- Ga₃Mn₃C [Pbcm]: DFT (PBEsol) formation energy from the elements -0.06 eV/atom
- hexagonal WC [P-6m2]: DFT (r2SCAN) mass density 15.61 g/cm^3, energy above the convex hull of competing phases -172 meV atom⁻¹, cohesive energy Ec 7.97 eV/atom, total density of states (TDOS) at EF 0.14 per eV per atom; vs lab value: density 15.8 g/cm³ (hexagonal, X-ray density), cohesive energy 8.31 eV per atom (hexagonal, atomization energy from thermochemical data at 298 K)
- Sr₅BaO₆ [C2/m]: diffusion Monte Carlo on cohesion (with LDA's fixed nodes, against r²SCAN) DMC correction to the cohesive energy -0.06 eV/atom
- MoAlPO₇ [P2₁/c]: r²SCAN+rVV10 mass density 3.68 g/cm^3, cohesive energy Ec 5.76 eV/atom
- Hg₃Tl₂Te₄ [C2/c]: a fit to the RPA's screening (on r²SCAN's bands) range-separation parameter of the model dielectric function 1.16 Å⁻¹
- CoFeNb₂ [P2]: DFT (r2SCAN) (remark: the magnetic order is undecided) net magnetization 1.17 μB per atom
- InPtFeO₅ [Cc]: r²SCAN+U maximum on-site magnetic moment 3.87 Bohr magnetons, μ_0M_s 0.00 T, E(lowest non-FM order) − E(FM) -43 meV per magnetic atom
- TaHf₃PaCa₃O₁₄ [R-3m]: DFT (r2SCAN) shear modulus μ 98 GPa, Young's modulus of elasticity 244 GPa
- AlMnYSi₂ [P-3m1]: DFT (r2SCAN) formation energy from the elements -0.44 eV/atom
- KMn₄Fe₂O₁₂H [C2/m]: r²SCAN+U shear modulus μ 67 GPa, Young's modulus of elasticity 169 GPa
- MoSiO5 [P21]: r²SCAN+rVV10 calculated Eg (direct) 2.48 eV
- CoB2O4 [P1]: r²SCAN+U (remark: the magnetic order is undecided) maximum on-site magnetic moment 2.60 Bohr magnetons, μ_0M_s 0.00 T, E(lowest non-FM order) − E(FM) -1 meV per magnetic atom
- CuAgK₄SiF₁₂ [I4₁md]: r²SCAN+U+rVV10 shear modulus μ 17 GPa, Young's modulus of elasticity 44 GPa
- Ni3Ga2As [Pnma], (031) surface, no spin: DFT (r2SCAN) specific surface energy 1.31 J/m^2
- Al₂Zn₂HgNb₂Si₂ [Cmcm]: DFT (r2SCAN) cell volume per atom 16.4 Å3/atom
- Ti2MoCrB8 [R3m]: DFT (r2SCAN) net magnetization 0.00 μB per atom
- CuMoO4 [C2/m]: DFT (r2SCAN) formation energy from the elements -1.57 eV/atom; vs lab value: CuMoO4 (P-1): formation enthalpy -225 kcal/mol (298 K)
- Sr2As3O9I [P-3], (0001) surface: r²SCAN+rVV10 specific surface energy 0.08 J/m^2
- AlCoNb [Imma]: DFT (r2SCAN) mass density 7.01 g/cm^3, energy above the convex hull of competing phases 78 meV atom⁻¹, cohesive energy Ec 5.29 eV/atom, total density of states (TDOS) at EF 0.72 per eV per atom
- Sn2MoO7 [P21]: r²SCAN+rVV10 net magnetization 0.00 μB per atom
- Ta₃O₄N [P2₁/m]: DFT (r2SCAN) calculated Eg (direct) 0.58 eV
- ThCr2Ge2 [I4/mmm], (112) surface: DFT (PBEsol) work function 4.06 eV
- chalcopyrite MgSiN₂ [I-42d]: hybrid DFT (HSE06) formation energy from the elements -1.22 eV/atom
- Mg3VN2Se2 [P21/m]: r²SCAN+rVV10 mass density 4.17 g/cm^3, energy above the convex hull of competing phases 142 meV atom⁻¹, cohesive energy Ec 4.40 eV/atom, total density of states (TDOS) at EF 0.17 per eV per atom